Q: What does r2SCAN+rVV10 give for the etch step (*O)2SiF(OH) + HF(g) + NH3(g) → (*O)2SiF2 + H2O(g) + NH3(g) (HF replacing OH, with NH3 as the proton's relay) on α-quartz SiO₂(0001) surface with 9.7 geminal OH groups per nm² (A_cell = 1.44 nm²) (remark: this method missed its lab check on barriers; a higher saddle may lie on the way; the saddle covers only a later part of the step; the saddle may be that of another motion)?
A: The energy of the transition state with respect to the infinitely separated reactants is -0.72 eV.

Q: What does optB88-vdW//r2SCAN+rVV10 give for the reaction Hf(NEtMe)4 → C12H31HfN4* + H* (by C-H scission; Hf(NEtMe)4 = tetrakis(ethylmethylamido)hafnium) at a full inhibitor layer of bis(dimethylamino)dimethylsilane (bound by SiMe2(NMe2)2 → SiC6H17N2* + ½ H2; 1.9 per nm²) on bare ruthenium(0001) (in-plane cell area 1.57 nm²) (remark: not checked against measurements; the inhibitors move aside, over an unknown barrier)?
A: The energy of the transition state with respect to the separated reactants is 0.35 eV, the energy barrier with respect to the adsorbed state is 1.40 eV, the transition-state energy difference between the inhibited and uninhibited surfaces (inhibited − uninhibited, each at its best site) is 2.97 eV and the ΔE_rxn (separated reactants → adsorbed products) is -0.31 eV.

Q: What does rev-vdW-DF2//r2SCAN+rVV10 give for the reaction N-H* + MoO2Cl2 → N-MoO2Cl* + HCl at a full inhibitor layer of butyltrihydroxysilane (bound by Si(nBu)(OH)3 + NH2* → SiC4H11O3* + NH3; 3.4 per nm²) on amorphous Si3N4 with 4.3 NH2 and 4.3 NH per nm² (1.16 nm² cell) (remark: not checked against measurements; an unconfirmed saddle; its edge-sharing tetrahedra may be unusually reactive; one patch of a glass that a learned potential made; the slab has a lower form)?
A: The energy of the transition state with respect to the separated reactants is 1.90 eV and the energy barrier with respect to the adsorbed state is 2.22 eV.

Q: What does PBE0-D3(BJ) on r2SCAN+rVV10 geometries give for the reaction Si-N + CH3OH → Si-OCH3 + H-N of one molecule with one Si-N bond in SiN:H (amorphous, H content 20 at.%, model Si₄₄N₆₂H₂₆) (at one 1.79 Å bond picked for a low transition state, with the attacked Si bonded to 1 H and 3 N, and the leaving N to 1 H and 2 Si at angles of 119° and 126° to the bond) (remark: barely checked against measurements; the glass is a bond-switching model; probably about 0.2 eV too low, to judge by coupled cluster on molecules; includes a lasting rearrangement of the glass)?
A: The ΔE‡ (relative to the separated gas molecule and glass) is 0.07 eV.